DFT results

OH-terminated amorphous SiO2 (4.1 OH nm⁻²), reaction [CH3O3S]* + HfCp(NMe2)3 → NMe2* + [CH3O3S]Hf(C5H5)(NMe2)2 (HfCp(NMe2)3 = (cyclopentadienyl)tris(dimethylamido)hafnium) at a full inhibitor layer of methanesulfonic acid (bound by MeSO3H + OH* → CH3SO3* + H2O; 3.4 per nm²), 1.45 nm² periodic slab, gas held at 10 Pa | transition-state theory on ωB97M-V//r2SCAN+rVV10 (remark: not checked against measurements; one patch of a glass that a learned potential made; the slab has a lower form; with estimated vibrations) | log10 k_des (k_des in s⁻¹) for the gaseous product at 250 °C: 12.5
a 5-atom Rh cluster on Cu(111), lowest flat-lying form | r2SCAN+rVV10 (remark: the program warned about an electronic state) | minimum Rh–Rh distance within the cluster: 2.43 Å | distance to the nearest surface Cu atom: 2.47 Å | net Bader charge of the cluster: -0.54 e | Hirshfeld net spin population N↑ − N↓ of the cluster: 5.4 μ_B | cluster–support adhesion energy, E_adh (gas-phase cluster fixed in the adsorbed geometry as reference, positive for binding): 11.17 eV
single Cu adatom on freestanding single-layer h-BN with an N-centred tetravacancy (central N and its three neighbours removed) | r2SCAN+rVV10 (remark: not checked against measurements; the atom falls into the opening, which then holds it; leaving the opening costs more) | through-plane migration barrier across the sheet from the landing site: 0.00 eV
HfI3 (P63/mcm), structure optimized with r2SCAN | HSE06 hybrid DFT (remark: without dispersion, so weakly bound layers or chains may lie too far apart; this method found a gap on its coarse mesh, which may be false) | average Fermi velocity: 10.6 ×10⁵ m/s
Ba,Ta-codoped polar orthorhombic ZrO2 (Pca2₁) with 3.12% Ba and 6.25% Ta on the cation sites, zero stress, single Zr29Ta2BaO64 SQS, single domain, axis 1 ∥ long axis, axis 3 ∥ P (fluorite reference) | r2SCAN+rVV10 (remark: not checked against measurements) | second-order elastic constant C44: 83 GPa | second-order elastic constant C55: 85 GPa | second-order elastic constant C66: 118 GPa
SiF2CH3* dissociation to CH3* + SiF2* on Si-terminated TiSi2 (C54) (111) | optB88-vdW//rev-vdW-DF2 (remark: not checked against measurements) | reaction energy at infinite separation of the adsorbed species: 0.41 eV
SiH4 + chlorinated monoclinic HfO2(-111) system with 2.3 terminal and 6.9 bridging Cl per nm², associative (non-dissociative) adsorption at 0.76 nm⁻² | r2SCAN+rVV10 | shortest nonbonded Si···Cl distance between adsorbate Si and surface Cl: 3.62 Å | largest change in Si-H bond length on adsorption: 0.003 Å
Fe adatom on free-standing 1H-WSe2 monolayer with a W monovacancy, adsorption site on approach from below | r2SCAN+rVV10 | net atomic charge of Fe from Bader analysis: 0.94 e | Fe magnetic moment (Hirshfeld): 3.18 μ_B | total spin magnetic moment: 2 μ_B | closest Fe–Se distance: 2.55 Å